DFT results

We ran RPBE//r²SCAN+rVV10 on the etch step H2O2(g) → H2O (near the surface, with no covalent bond to it) + O (on a further Si and a further Si), with the surface's Si-Si parted (the first reaction of H2O2 near the Si-Ge back bond of (*Ge)2(*SiH)SiH; Ge in place of two of the site's Si neighbours) on dimer-reconstructed Si(100)-(2×1) surface with each dimer atom capped by one H (1.18 nm² surface cell) (remark: r2SCAN+rVV10 missed its lab check on barriers; another bond may react more easily) and found that its activation barrier (from the adsorbed state) is 0.81 eV, its transition-state energy (relative to the separated reactants) is 0.95 eV, its reverse barrier is 4.92 eV and its overall barrier (largest rise from any state to a later one) is 0.95 eV. We ran ωB97M-V//r²SCAN+rVV10 with a CCSD(T) cluster correction on the ligand transfer F* + SiCl2(CH3)2 → Cl* + SiFCl(CH3)2, which hands Cl to a top Si atom (originally bonded to 3 O and 1 F) on a-SiO2 with an areal fluorine density of 4.1×10¹⁴ cm⁻² (1.45 nm² surface cell) (remark: r2SCAN+rVV10 missed its lab check on barriers; one patch of a glass that a learned potential made) and found that its activation barrier (from the adsorbed state) is 2.11 eV, its transition-state energy (relative to the separated reactants) is 1.53 eV, its reverse barrier (from the adsorbed products) is 1.66 eV and its overall barrier (largest rise from any state to a later one, desorption included) is 2.11 eV. We ran r²SCAN+rVV10 on the reaction CH3O3S* + H2 → MeSO3H + H* at a full inhibitor layer of methanesulfonic acid (bound by MeSO3H + NH2* → CH3SO3* + NH3; 3.4 per nm²) on amorphous Si3N4 with 4.3 NH2 and 4.3 NH per nm² (1.16 nm² cell) (remark: this method missed its lab check on layers' densities and losses; its edge-sharing tetrahedra may be unusually reactive; one patch of a glass that a learned potential made; the slab has a lower form) and found that its activation barrier (from the adsorbed state) is 2.11 eV, its transition-state energy (relative to the separated reactants) is 2.05 eV, its reaction energy (from the separated reactants to the adsorbed products) is 0.97 eV, its reaction energy (from the separated reactants to the separated products) is 1.62 eV and its desorption energy of the gaseous product is 0.66 eV. We ran rev-vdW-DF2//r²SCAN+rVV10 on the etch step (*Ge)2(*SiF)GeF + F(g) → (*Ge)2GeF2 + *SiF• (F• breaking the Ge-Si dimer bond, from the Ge side) on Si0.5Ge0.5(100)-(2×1), with one F on each dimer atom (1.22 nm² surface cell) (remark: r2SCAN+rVV10 missed its lab check on barriers; a barrierless path may exist; its electronic state is in doubt; one random arrangement of the alloy; semilocal DFT tends to lower or remove radicals' barriers) and found that its activation barrier (from the start of the path) is 0.36 eV, its transition-state energy (relative to the separated reactants) is -3.09 eV and its reverse barrier is 0.29 eV.